wurtzite GaN, gallium-site cadmium adjacent to gallium-site magnesium, charge -1, spin 1/2, about Cs symmetry, nucleus: N with 3 Ga at 1.91 to 1.92 Å and 1 Mg at 2.05 Å, 3.11 Å from the atom with the most spin | r2SCAN on HSE06 geometries | e²Qq/h (¹⁴N): -1.52 MHz | spin-up minus spin-down electron count in the atom's Voronoi cell: 0.063 electrons
wurtzite AlN (P63mc), Li on Al's site next to interstitial H, charge 0, spin 1/2, about Cs symmetry, nucleus: N with 4 Al at 1.88 to 1.90 Å, 2.9 Å from the atom with the most spin, mean of 2 alike | r2SCAN on HSE06 geometries | e²Qq/h (¹⁴N): 0.20 MHz | spin-up minus spin-down electron count in the atom's Voronoi cell: 0.049 electrons